Computed values

crystal & symmetry & system & method & heat of formation [eV/atom] \\
\hline
Rh2RuTe6 & Pnma & - & r²SCAN+rVV10 & -0.44 \\
orthorhombic Sr$_5$ZnP$_4$ & Pmmn & NM calculation & DFT-r2SCAN & -1.14 \\
tetragonal CoRhIr$_2$ & P4mm & - & DFT-r2SCAN & 0.03 \\
Ti2CN4 & P3 & - & r²SCAN+rVV10 & -1.06 \\
monoclinic Cu$_3$As$_2$ & C2/m & - & r²SCAN+rVV10 & 0.02 \\
cubic Ir$_3$Cu$_5$ & P4$_1$32 & - & DFT-r2SCAN & 0.02 \\
trigonal Sr$_4$Sb$_2$O$_9$ & P321 & - & DFT-r2SCAN & -2.52 \\
triclinic NiSc$_2$SbO$_6$ & P1 & - & r²SCAN+U+rVV10 & -2.67 \\
L12 Mg$_3$Sn & - & - & DFT-r2SCAN & -0.14 \\
trigonal SrFe$_5$OsO$_{11}$ & P$\bar{3}$m1 & - & r²SCAN+U & -1.80 \\
orthorhombic FeNi$_2$Ge$_3$ & Pnma & - & DFT-PBEsol & -0.29 \\
Li2CdSiTe4 & I-4 & - & r²SCAN+rVV10 & -0.60 \\
triclinic Ca$_2$GaSnN$_3$ & P$\bar{1}$ & - & DFT-r2SCAN & -0.69 \\
monoclinic ZrSe$_4$ & P2$_1$/m & - & r²SCAN+rVV10 & -0.96 \\
MnTcF6 & P2/c & - & DFT-r2SCAN & -2.64 \\
monoclinic SrCoO$_2$F & P2$_1$ & NM calculation & r²SCAN+U & -2.53 \\